Computed values

Within r²SCAN, CeBaN2 [P6_3/mmc] is found to have a mean on-site force constant Φii of Ba of 93 N/m, a mean on-site force constant Φii of Ce of 200 N/m and a mean on-site force constant Φii of N of 77 N/m. Within r²SCAN+U, FeGd3O6 [Cmc2_1] is found to have a mean on-site force constant Φii of Gd of 223 N/m, a mean on-site force constant Φii of Fe of 335 N/m and a mean on-site force constant Φii of O of 169 N/m. Within r²SCAN+U, BaNi(SeO4)2 [R-3] is found to have a mean on-site force constant Φii of Ba of 66 N/m, a mean on-site force constant Φii of Ni of 184 N/m, a mean on-site force constant Φii of Se of 933 N/m and a mean on-site force constant Φii of O of 262 N/m. tetragonal AuCsCl3 perovskite [I4/mmm] was studied in r²SCAN+rVV10, where its mean on-site force constant Φii of Cs equals 18 N/m, its mean on-site force constant Φii of Au equals 198 N/m and its mean on-site force constant Φii of Cl equals 74 N/m. Within r²SCAN+U, MnRb2O3 [Cmcm] is found to have a mean on-site force constant Φii of Rb of 49 N/m, a mean on-site force constant Φii of Mn of 450 N/m and a mean on-site force constant Φii of O of 172 N/m. Within r²SCAN, CuK6Si2O8 [P-1] is found to have a mean on-site force constant Φii of K of 47 N/m, a mean on-site force constant Φii of Cu of 245 N/m, a mean on-site force constant Φii of Si of 710 N/m and a mean on-site force constant Φii of O of 240 N/m. In3TlNa4O8 [R-3m] was studied in r²SCAN, where its mean on-site force constant Φii of Na equals 58 N/m, its mean on-site force constant Φii of Tl equals 244 N/m, its mean on-site force constant Φii of In equals 254 N/m and its mean on-site force constant Φii of O equals 145 N/m. PaBa3NaO6 [R-3c] was studied in r²SCAN, where its mean on-site force constant Φii of Na equals 48 N/m, its mean on-site force constant Φii of Ba equals 99 N/m, its mean on-site force constant Φii of Pa equals 483 N/m and its mean on-site force constant Φii of O equals 107 N/m. Within r²SCAN+rVV10, ordered Hg0.5Zn0.5Te [Pmn2_1] is found to have a mean on-site force constant Φii of Hg of 67 N/m, a mean on-site force constant Φii of Zn of 82 N/m and a mean on-site force constant Φii of Te of 114 N/m. Within r²SCAN, GaCaLiN2 [P2_1/c] is found to have a mean on-site force constant Φii of Li of 86 N/m, a mean on-site force constant Φii of Ca of 140 N/m, a mean on-site force constant Φii of Ga of 266 N/m and a mean on-site force constant Φii of N of 188 N/m. tin tungstate (SnWO4) [P2_1/c] was studied in r²SCAN, where its mean on-site force constant Φii of Sn equals 114 N/m, its mean on-site force constant Φii of W equals 744 N/m and its mean on-site force constant Φii of O equals 233 N/m. NiMg14CaO16 [Pmmm] was studied in r²SCAN+U, where its mean on-site force constant Φii of Ca equals 298 N/m, its mean on-site force constant Φii of Mg equals 178 N/m, its mean on-site force constant Φii of Ni equals 221 N/m and its mean on-site force constant Φii of O equals 192 N/m.